- hafnon (hafnium silicate), substitutional antimony on the hafnium site, charge 0, spin 1/2, about D2d symmetry, nucleus: Sb with 8 O at 2.15 to 2.32 Å, part of the defect and with the most spin: HSE06 hybrid DFT (remark: this charge is never the stable one; the isotropic part lacks core polarization) antimony-121 hyperfine interaction tensor eigenvalue of least magnitude 21327 MHz, antimony-121 hyperfine interaction tensor eigenvalue of second-largest magnitude 21327 MHz, ¹²¹Sb principal hyperfine coupling constant of largest magnitude 21346 MHz